DFT results

## (110) CoCuAl surface in F-43m, no. 216, 9.7 Å thin film
DFT-PBE results
D(E) averaged from about 0.2 eV below to about 0.2 eV above EF: 0.828 states/eV per atom
spin polarization P close to the Fermi level: -44.48 %
maximum site-projected spin moment: 1.134 μ_B

## ordered BiBr0.5Cl2.5, free-standing 2D crystal
HSE06@PBE results
remark: doubtful
electron affinity (EA): 4.11 eV

## NaAgCl2 in P4/mmm
DFT (LDA) results
harmonic average of the effective mass of holes over crystal directions: 0.630 m_e

## NaSbSeTe in Pmn2_1, no. 31, free-standing 2D crystal, N = 2 layers
DFT-HSE06 results
VBM depth below vacuum: 4.77 eV

## In5PAs4 in Cm, neutral As vacancy (site 3 of 4), 30-atom cell
DFT-r2SCAN results
remark: doubtful
M_tot per cell: 0.110 μ_B
maximum site-projected spin moment: 0.016 μ_B

## (100) Ti2Cu surface in I4/mmm, no. 139, 7.2 Å thin film
DFT (LDA) results
computed bandgap: 0.00 eV

## FePtSb in P-62m
DFT-PBE results
magnetic moment: 0.88 μB/atom

## BiSbSeTe2 in C2/m, no. 12
PET-OMat-S+D3(BJ) (machine-learned potential) results
remark: without LO-TO splitting
ω_max(Γ): 167 cm⁻¹

## (100) Hf2CSi surface in Pmn2_1, no. 31, 4.8 Å thin film
DFT-PBEsol results
nearest-neighbor distance averaged over all atoms: 2.239 Å
extent of the slab's atomic coordinates along the surface normal: 3.187 Å
min. internuclear distance: 2.034 Å

## (001) ordered Hf0.5Zr0.5O2 surface in P-42_1m, no. 113, 19.3 Å thin film
HSE06@PBE results
VBM depth below vacuum: 6.79 eV

## ThCd2, (11-20)-cut slab, ca. 8 Å thick
DFT-PBEsol results
D(E) averaged from about 0.2 eV below to about 0.2 eV above EF: 1.095 states/eV per atom

## Cd3Hg2S5 in R3m, neutral Cd vacancy (site 3 of 3), 30-atom cell
DFT-r2SCAN results
remark: doubtful: the moment doesn't fit the electron count, so bands are partly filled on this k-mesh
computed largest Eg near the Fermi energy: 0.711 eV
computed E_LUMO − E_HOMO: 0.000 eV

## ordered PtSSe0.5Te0.5 in P3m1, no. 156, Se-site Cl, substituted fraction x = 1/4
rev-vdW-DF2 results
D(E) averaged from about 0.4 eV below to about 0.4 eV above EF: 0.331 states/eV per atom

## (0001) AuAg3 surface in P6_3/mmc, no. 194, 4.7 Å thin film
DFT-PBEsol results
workfunction: 4.71 eV

## ordered Sn0.5Ge0.5O2, (001)-cut slab, thickness ≈ 8 Å, indexed as {101} in the underlying tetragonal cell
DFT-PBEsol results
length of lattice vector a: 4.637 Å
lattice constant b: 5.473 Å
nearest-neighbor distance averaged over all atoms: 1.886 Å
thickness between the outermost atoms: 6.757 Å

## HfSeTe in P-3m1, sheet, 4 layers
DFT-r2SCAN results
D(E) averaged from about 0.2 eV below to about 0.2 eV above EF: 0.137 states/eV per atom

## (11-20) Y2CoAgBi2 surface in R3m, no. 160, 7.0 Å thin film
DFT-PBE results
remark: doubtful: it includes the strain energy of another functional's geometry
surface energy σ: 0.85 J/m2

## molybdenum, (111)-cut slab, thickness ≈ 8 Å, Nb substituted for the outermost Mo
DFT-PBEsol results
D(E) averaged from about 0.2 eV below to about 0.2 eV above EF: 0.835 states/eV per atom

## (010) PdNiGeSi surface in P2_1/m, no. 11, 3.4 Å thin film
DFT-PBE results
computed bandgap: 0.00 eV

## ordered W0.5Mo0.5S2 in P-6m2, no. 187, neutral interstitial Cu atom, 24-atom supercell, referenced to the pure elements
rev-vdW-DF2 results
E_f: 1.51 eV

## (010) ordered In0.75Ga0.25N surface in Cm, no. 8, 8.6 Å thin film
optB88-vdW results
electron affinity (EA): 4.90 eV

## ordered W0.25Mo0.75 in R-3m, no. 166
DFT-PBE results
length of lattice vector a: 8.959 Å
cell parameter along the c axis: 2.746 Å
density: 12.31 g/cm3
nearest-neighbor distance averaged over all atoms: 2.744 Å
min. internuclear distance: 2.744 Å

## (110) MnNi4 surface in I4/mmm, no. 139, 6.9 Å thin film
vdW-DF results
remark: doubtful
workfunction: 4.51 eV

## (010) Rh2O3(II)-type alumina surface, 9.6 Å thin film
PBE+D3(BJ) results
VBM depth below vacuum: 6.36 eV

## (11-20) ordered AlP0.4As0.6 surface in R3m, no. 160, 4.0 Å thin film
DFT-r2SCAN results
nearest-neighbor distance averaged over all atoms: 2.336 Å
extent of the slab's atomic coordinates along the surface normal: 2.520 Å
min. internuclear distance: 2.280 Å

## GeSb2Se4 in R3m, no. 160
DFT (LDA) results
remark: doubtful: the gap is so narrow that the bands may be inverted
harmonic average of the effective mass of holes over crystal directions: 0.140 m_e

## CoCu in P-6m2, no. 187
RPBE results
D(E) averaged from about 0.2 eV below to about 0.2 eV above EF: 0.949 states/eV per atom
mean carrier speed at the Fermi energy: 3.381 10⁵ m/s
spin polarization P close to the Fermi level: -65.59 %
maximum site-projected spin moment: 1.601 μ_B

## (110) NiW surface in P4/mmm, no. 123, 9.4 Å thin film
DFT-PBE results
remark: doubtful: it includes the strain energy of another functional's geometry
surface energy σ: 2.81 J/m2

## Cu2S in P43212
DFT-HSE06 results
computed bandgap: 1.79 eV
measured: Cu2S (chalcocite, P21/c): band gap 1.2 eV (direct)

## InBr3 in C2/m, sheet, 2 layers
DFT (LDA) results
computed bandgap: 2.47 eV

## CdI2-type magnesium bromide in P-3m1, no. 164, free-standing 2D crystal, N = 4 layers
DFT (LDA) results
computed smallest valence-to-conduction band gap at the same k-point: 4.261 eV
measured: bulk MgBr2 (P-3m1): band gap 8.2 eV

## Ga5Al2As3Sb4 in R3m, no. 160, Sb-site Te (site 1 of 4), 25% Te doping
DFT-PBE results
length of lattice vector a: 4.279 Å